IrPtNi3Al5 (space group P4mm, no. 99) was studied in LDA, where its computed energy gap equals 0.00 eV. The (010) surface of LiInF3 (space group P-1) (9.5 Å film) was studied in r2SCAN, where its computed energy gap equals 0.00 eV. The (100) surface of Ru2Ni3Al5 (space group Cmmm) (4.1 Å film) was studied in HISS, where its computed energy gap equals 0.00 eV. Within HSE06, Na3GaH6 (space group Fm-3m, no. 225) is found to have a computed energy gap of 1.75 eV. Within HSE06, AcAt3 (space group P6_3/m, no. 176) is found to have a computed energy gap of 3.23 eV. The (100) surface of ZrNb2VN4 (space group Imm2) (4.5 Å film) was studied in HSE06, where its computed energy gap equals 0.00 eV. RaMgPH (space group P3m1, no. 156) was studied in PBEsol, where its computed energy gap equals 1.81 eV. A (010)-oriented film of Ca2PbSnO6 (thickness t ≈ 12 Å (ordered-cell indices), S substitution at the outermost O sites) was studied in HSE12, where its computed energy gap equals 2.31 eV. Within HISS, B4PAsSb2 (space group R3m, no. 160) is found to have a computed energy gap of 1.38 eV. Within HSE12, Ag3PSe4 (space group Pmn2_1, no. 31) is found to have a computed energy gap of 1.76 eV. The (11-20) surface of Ti2AlC (space group R3m, no. 160) (film 7.6 angstroms in thickness) was studied in HSE06, where its computed energy gap equals 0.00 eV. When bulk Ti2AlC (MAX phase) is measured, the band gap is 0 eV (metallic, no gap). ThPd2Ge2 (space group I4/mmm, no. 139) was studied in r2SCAN, where its computed energy gap equals 0.00 eV. Within HSE06, Mg2GaAl3O8 (space group R3m) is found to have a computed energy gap of 5.50 eV. The (100) surface of Cs3TaO4 (space group I-42m) (12.2 Å film) was studied in HSE12s, where its computed energy gap equals 4.24 eV. A (100) film of CaPd4In2 (about 12 Å thick (on the ordered crystal's own axes)) was studied in HSE06, where its computed energy gap equals 0.00 eV. A (110)-oriented film of HgTl (t ≈ 11 Å, outermost Hg atoms replaced with Mg) was studied in HSE06, where its computed energy gap equals 0.00 eV.